DFT results

When tetragonal ZnSb$_2$ (P4$_3$2$_1$2) is calculated with r²SCAN+rVV10, the ratio of bulk modulus to shear modulus is 1.92, the P-wave velocity V$_P$ is 3.78 km s⁻¹, the sound velocity v$_T$ (shear mode) is 2.09 km s⁻¹, the average sound velocity is 2.33 km s⁻¹, the Debye temperature θ$_D$ is 222 K and the κ$_L$,min is 0.45 W/m-K.